Simulation summary

Compound & Symmetry & System & Method & Remark & Result \\
\hline
Fe6NiGaN & F-43m & - & r²SCAN & - & ρ_calc 7.78 g cm⁻³; atomisation energy per atom 4.49 eV per atom; DOS at the Fermi level 0.553 per eV per atom \\
GdMgAlO4 & Pnma & interstitial H & r²SCAN & may include the filling of a band & H–host binding energy for a single guest atom -2.44 eV \\
tetragonal Ti2Ge2SbTe & P4/nmm & - & r²SCAN & - & B_0 52 GPa \\
monoclinic In4Sc6Ag5Li5O20 & C2/m & - & r²SCAN & - & optical dielectric constant calculated with r2SCAN 4.59 \\